1. TaAlCa₂O₆ (Fm3̄m, no. 225), on the lattice of Sr2AlTaO6: mBJ CBM effective mass 1.00 mₑ
2. IrTiSi (Pnma, no. 62), -1% uniaxial strain along [001]: r²SCAN distance from titanium to the furthest atom in its first coordination sphere 2.929 Å, mean strain normal to the load axis 0.336 %
3. TaSr₂NO₃ (Immm, no. 71), at 8 GPa: r²SCAN atomic volume 14.1 Å^3/atom
4. Ge3C2 (I-4m2), at 2 GPa: GFN1-xTB (tight binding) atomic volume 15.0 Å^3/atom
5. In₅Ag (Cmmm, no. 65), +1.6% biaxial strain in the (100) plane: TM electronic density of states near the Fermi level (within about 0.2 eV) 0.438 states/eV per atom
6. NiPd₃Fe₃Mn (Pmm2, no. 25): GGA-PBEsol (remark: doubtful: the average over energy may be far from the value at the Fermi level itself, and can even change the other way) electronic density of states near the Fermi level (within about 0.2 eV) 0.697 states/eV per atom
7. GdZn₂ (Fd3̄m, no. 227): PET-OMat-S (machine-learned potential) atomic volume 19.6 Å^3/atom
8. WTiSe4 (Cmmm): GGA-PBEsol electronic density of states near the Fermi level (within about 0.2 eV) 0.706 states/eV per atom